DFT results

Calculations on monoclinic Au6CuAl2 (C2/m, monoclinic) (+3.6% biaxial strain parallel to (001), zero out-of-plane strain) with DFT (r2SCAN) yield an average distance from each atom to its closest neighbor of 2.634 Å, a shortest Al–X distance (X in the first shell) of 2.580 Å and a maximum distance from Al to its first-shell neighbors of 3.248 Å.
Calculations on hexagonal ZrMnGe (P-62m, hexagonal) (in the TaMnGe lattice) with DFT-PBEsol yield an average distance from each atom to its closest neighbor of 2.471 Å and an average distance from the Zr site to its 11 nearest neighbors of 2.764 Å.
With DFT-PBEsol, we obtain for monoclinic Co3Au3Sn2 (Pm, monoclinic) (+2% [010] uniaxial strain, lateral dimensions fixed) an average distance from each atom to its closest neighbor of 2.629 Å, a shortest Co–X distance (X in the first shell) of 2.577 Å and a maximum distance from Co to its first-shell neighbors of 3.431 Å.
Calculations on monoclinic B4SbAsP2 (Pm, monoclinic) (shear strain of +1.5% between the [010] and [001] directions) with hybrid DFT (HSE06) yield an average distance from each atom to its closest neighbor of 2.003 Å, a shortest P–X distance (X in the first shell) of 1.917 Å and a maximum distance from P to its first-shell neighbors of 2.022 Å.
With DFT-PBEsol, we obtain for monoclinic MgBeMn2Te4 (Cm, monoclinic) (+4.5% [010] uniaxial strain, lateral dimensions fixed) an average distance from each atom to its closest neighbor of 2.611 Å, a shortest Mg–X distance (X in the first shell) of 2.748 Å and a maximum distance from Mg to its first-shell neighbors of 2.830 Å.
Calculations on tetragonal Pt2AgCu2 (I4mm, tetragonal) (in the Co2AgCu2 lattice) with DFT-PBEsol yield an average distance from each atom to its closest neighbor of 2.466 Å and an average distance from the Pt site to its 12 nearest neighbors of 2.647 Å.
Calculations on tetragonal Sr3Hf2S7 (I4/mmm, tetragonal) (in the Ba3Hf2S7 lattice) with hybrid DFT (HSE06) yield an average distance from each atom to its closest neighbor of 2.671 Å and a d_avg (Sr site to first-shell neighbours) of 3.424 Å.
Calculations on orthorhombic La2Ag3Al (Fmmm, orthorhombic) (shear strain of +2.25% between the [001] and [010] directions) with DFT (r2SCAN) yield an average distance from each atom to its closest neighbor of 2.877 Å, a shortest Ag–X distance (X in the first shell) of 2.650 Å and a maximum distance from Ag to its first-shell neighbors of 2.875 Å.
With DFT-PBEsol, we obtain for orthorhombic CsLiFeS2 (Cmme, orthorhombic) (120° spiral magnetic order) an average distance from each atom to its closest neighbor of 2.585 Å.
Calculations on CaIr5 (P6/mmm) (on the lattice of CaCo5) with DFT (r2SCAN) yield an average distance from each atom to its closest neighbor of 2.489 Å and a d_avg (Ir site to first-shell neighbours) of 2.443 Å.
Calculations on orthorhombic RbAg3Br6 (Cmmm, orthorhombic) (in the RbAg3Cl6 lattice) with DFT (r2SCAN) yield an average distance from each atom to its closest neighbor of 2.575 Å and a d_avg (Br site to first-shell neighbours) of 2.621 Å.
Calculations on Nb2GaC MAX phase (P63/mmc, hexagonal) (+2.4% [11-20] uniaxial strain, lateral dimensions fixed) with DFT (r2SCAN) yield an average distance from each atom to its closest neighbor of 2.348 Å, a shortest C–X distance (X in the first shell) of 2.183 Å and a maximum distance from C to its first-shell neighbors of 2.206 Å.
Calculations on orthorhombic Pt2SiSn (Fdd2, orthorhombic) (in the Pt2GeSn lattice) with DFT-PBEsol yield an average distance from each atom to its closest neighbor of 2.544 Å and an average distance from the Si site to its 6 nearest neighbors of 2.553 Å.
With DFT-PBEsol, we obtain for orthorhombic FePd3B4 (Pmm2, orthorhombic) (120° spiral magnetic order) an average distance from each atom to its closest neighbor of 2.020 Å.
With DFT-PBEsol, we obtain for tetragonal MnCu3Zn4 (P4/mmm, tetragonal) (+1.5% biaxial strain parallel to (100), zero out-of-plane strain) an average distance from each atom to its closest neighbor of 2.583 Å, a shortest Zn–X distance (X in the first shell) of 2.577 Å and a maximum distance from Zn to its first-shell neighbors of 2.739 Å.
Calculations on monoclinic Ga2S3 (shear strain of +3.38% between the [001] and [010] directions) with hybrid DFT (HSE06) yield an average distance from each atom to its closest neighbor of 2.245 Å, a shortest S–X distance (X in the first shell) of 2.197 Å and a maximum distance from S to its first-shell neighbors of 2.343 Å.